DFT results

crystal; space group; system; method; magnetic moment [μB per atom]
NiC₄N₂H₈O₄; C2/m; nanosheet, 2 layers; r2SCAN; 0.1